Relaxed structures from a DFT study of a free-standing 0.62 nm diameter [10-10] nanowire of Cu2Al3 (P-3m1); 15 atoms per repeat

They can include metastable forms, forms that only their symmetry keeps from distorting, and reference structures, such as a clean host or a free molecule. Many lattices were held, and may come from another functional.

A wire (9 Al and 6 Cu atoms), relaxed in PBEsol:
15
Lattice="7.0949 0 0 0 16.4 0 0 -8.2 14.2028" pbc="T F F"
Al 5.901 2.091 5.49
Al 5.901 6.109 5.49
Al 2.298 4.1 5.568
Cu 4.673 4.1 6.032
Cu 1.127 2.02 6.309
Cu 1.127 6.179 6.309
Al 3.547 2.051 7.101
Al 0 4.1 7.101
Al 3.547 6.149 7.101
Cu 5.968 2.021 7.894
Cu 5.968 6.18 7.894
Cu 2.422 4.1 8.171
Al 4.797 4.1 8.635
Al 1.194 2.091 8.712
Al 1.194 6.109 8.712

A wire (9 Al and 6 Cu atoms), relaxed in r2SCAN:
15
Lattice="7.0949 0 0 0 16.4 0 0 -8.2 14.2028" pbc="T F F"
Al 5.898 2.073 5.53
Al 5.897 6.128 5.53
Al 2.312 4.1 5.602
Cu 4.684 4.101 5.993
Cu 1.134 2.011 6.28
Cu 1.134 6.187 6.281
Al 3.548 2.072 7.101
Al 0 4.1 7.101
Al 3.547 6.128 7.102
Cu 5.961 2.013 7.922
Cu 5.961 6.189 7.923
Cu 2.411 4.099 8.209
Al 4.783 4.1 8.601
Al 1.198 2.072 8.672
Al 1.197 6.127 8.673
